HSE06 gives a Si dangling bond (backed by three Si, a centre of the Pb family) with added OH near the interface of SiO2 on Si0.75Ge0.25(110) strained to Si (1.0 Å into the Si0.75Ge0.25 from interface 1) (remark: one site in one model; shallow levels aren't counted; a lower structure may be missing; its depth differs with its charge) a stable charge across the gap of Si0.75Ge0.25 of 0.00 e.